First-principles data

compound	case	method	remark	result
otherwise hydrogen-covered silicon (110) surface	reaction SnH4(g) → SnH3* + H* (dissociative adsorption) at two top atoms that surface each other across a trough (bare Si and bare Si), 1.25 nm² surface cell	r2SCAN+rVV10	-	zero-point correction to the adsorption energy before reaction 0.01 eV; zero-point correction to the reaction energy (from the separated reactants to the product) 0.08 eV
Ge(100)-(2×1) with SH-Ge-Ge-H dimers, all oriented the same way along the row	reaction S-H* + HfCl4 → S-HfCl3* + HCl (first ligand exchange), 1.28 nm² surface cell	r2SCAN+rVV10	-	zero-point correction to the adsorption energy before reaction 0.04 eV; zero-point correction to the reaction energy (from the separated reactants to the separated products) -0.04 eV
hydroxylated monoclinic HfO2(-111), with 2.3 terminal OH and 2.3 bridging OH per nm²	reaction O-Hf(NEtMe)3* + O3 → O-Hf(NEtMe)2(NMeCHMe-OOOH)* (oxidant's insertion; following O-H* + Hf(NEtMe)4 → O-Hf(NEtMe)3* + HNEtMe; the grafted Hf is bonded to two O of the surface), 1.31 nm² cell	r2SCAN+rVV10	an electron probably moves on adsorption; its electronic state is in doubt; other bonds change too; the surface has already gained unpaired spins	zero-point correction to the adsorption energy before reaction 0.05 eV
bare α-Al2O3(0001)	reaction AlMe3 → AlMe2* + Me* (dissociative adsorption), 1.37 nm² supercell	r2SCAN+rVV10	-	zero-point correction to the adsorption energy before reaction 0.08 eV
otherwise hydrogen-covered 4H-SiC(000-1)	reaction SiH2Cl2(g) → SiH2Cl* + Cl* (dissociative adsorption) at two neighbouring top atoms (bare C and bare C), 0.98 nm² surface cell	r2SCAN+rVV10	-	zero-point correction to the adsorption energy before reaction 0.01 eV; zero-point correction to the reaction energy (from the separated reactants to the product) 0.06 eV
zinc-blende ZnS(110), with one H2S for each top Zn, a third of them split into SH and H	reaction S-H* + Hf(NMe2)4 → S-Hf(NMe2)3* + HNMe2 (first ligand exchange), 1.22 nm² surface cell	r2SCAN+rVV10	the reference surface relaxed to a lower form	zero-point correction to the adsorption energy before reaction 0.00 eV; zero-point correction to the reaction energy (from the separated reactants to the separated products) 0.11 eV
amorphous SiO2 with 1.4 free OH groups per square nanometre	ligand transfer O* + CCl4 → O-CCl3* + Cl*, which hands Cl to a top Si atom (originally bonded to 4 O), 1.45 nm² surface cell	r2SCAN+rVV10	one patch of a glass that a learned potential made; the site is in a strained three-membered ring; the surface is metastable, as it has a lower form	zero-point correction to the adsorption energy before reaction 0.02 eV; zero-point correction to the reaction energy (from the separated reactants to the product) 0.06 eV
hydroxylated anatase-phase TiO2 (001), terminal OH site density 4.7 per nm²	reaction O-Ti(OiPr)3* + H2O → O-Ti(OH)(OiPr)2* + iPrOH (co-reactant's ligand exchange; following O-H* + Ti(OiPr)4 → O-Ti(OiPr)3* + iPrOH; the grafted Ti is bonded to one O and one OH of the surface), 1.28 nm² surface cell	r2SCAN+rVV10	-	zero-point correction to the adsorption energy before reaction 0.11 eV
Ir(111) clean surface	reaction MoF6 → MoF5* + F* (dissociative adsorption), 1.02 nm² surface cell	r2SCAN+rVV10	-	zero-point correction to the adsorption energy before reaction -0.02 eV
clean AlN(10-10) surface	etch step NF3(g) → 3 F (each on 1 Al) + N (on 1 Al and 1 N) (NF3 breaking its N-F bond), 0.93 nm² surface cell	r2SCAN+rVV10	-	zero-point correction to the adsorption energy before reaction 0.04 eV; zero-point correction to the reaction energy (from the separated reactants to the product) -0.02 eV
adsorbate-free β-Si3N4(10-10)	etch step CHF3(g) → CHF2 (on 1 N) + F (on 1 Si), with the surface's N-Si parted (CHF3 breaking its C-F bond), 1.32 nm² surface cell	r2SCAN+rVV10	-	zero-point correction to the adsorption energy before reaction 0.02 eV; zero-point correction to the reaction energy (from the separated reactants to the product) 0.06 eV